Calculated properties

compound; space group; system; theory; remark; result
Hf2TaS2Se4; P3m1, #156; neutral missing selenium atom (site 4 of 4), 36-atom host supercell; rVV10; -; density of states within about 0.4 eV of the Fermi level 0.263 states/eV per atom
CrCuAl; P4/nmm, #129; gallium at the aluminum position, on 1 of 8 sublattice sites; r2SCAN+SOC; -; density of states within about 0.4 eV of the Fermi level 0.406 states/eV per atom
Ta6W5Al; C2/m, #12; rhenium at the tungsten position (site 3 of 3), on 1 of 10 sublattice sites; HISS; -; density of states within about 0.4 eV of the Fermi level 0.529 states/eV per atom
Cu2Sb-type MnAlGe; P4/nmm; Si substituting for Mn, 12.5% Si; r2SCAN meta-GGA; -; "density of states within about 0.4 eV of the Fermi level 0.330 states/eV per atom; spin polarisation near the Fermi level 7.67 %; net spin moment of the cell 16.94 μB; largest spin moment on one atom 2.629 μB"
Ga4AlAsSb4; R3m, #160; -; HSE06 hybrid DFT; -; density of states within about 0.4 eV of the Fermi level 0.030 states/eV per atom
Hf4Co2Ni2Si5Ge3; Cm, #8; -; DFT (PBEsol); -; "density of states within about 0.4 eV of the Fermi level 0.380 states/eV per atom; energy of mixing from Hf2CoNiSi4 and Hf2CoNiGe4 in the Pm structure 9.993 meV/atom"
NbVB; I4/mmm; neutral Nb vacancy, 30-atom cell; r2SCAN+SOC; -; density of states within about 0.4 eV of the Fermi level 0.482 states/eV per atom
CeYRh2P2; Pc; -; HISS; -; density of states within about 0.4 eV of the Fermi level 0.433 states/eV per atom
ZrMn6AlSn5; P-6m2, #187; -; r2SCAN meta-GGA; -; "density of states within about 0.4 eV of the Fermi level 0.646 states/eV per atom; spin polarisation near the Fermi level -41.10 %; largest spin moment on one atom 3.688 μB"
Sc3Co2Zn3; P31m; In substituting for Zn, 1 in 9; r2SCAN-L; -; density of states within about 0.4 eV of the Fermi level 0.809 states/eV per atom
Zn12In; C2/m, #12; neutral missing zinc atom (site 3 of 3), 26-atom host supercell; DFT-LDA; -; density of states within about 0.4 eV of the Fermi level 0.319 states/eV per atom
NbIr; Pmma, #51; magnesium at the niobium position (site 2 of 2), on 1 of 12 sublattice sites; HSE06 hybrid DFT; doubtful: this method may have relaxed the cell to another structure than the given one; density of states within about 0.4 eV of the Fermi level 0.421 states/eV per atom
Sc6InS4; P21/m, #11; neutral missing scandium atom (3-fold site), 44-atom host supercell; HSE06 hybrid DFT; -; density of states within about 0.4 eV of the Fermi level 0.426 states/eV per atom
Sr3TiAl2O9; P-3m1, #164; neutral missing aluminum atom, 45-atom host supercell; r2SCAN meta-GGA; -; density of states within about 0.4 eV of the Fermi level 0.707 states/eV per atom
Ta3WSe8; Cm, #8; neutral missing selenium atom (site 4 of 8), 36-atom host supercell; r2SCAN+D3(BJ); -; density of states within about 0.4 eV of the Fermi level 0.314 states/eV per atom
PtNi2Al3; P4/mmm, #123; -; r2SCAN meta-GGA; -; density of states within about 0.4 eV of the Fermi level 0.387 states/eV per atom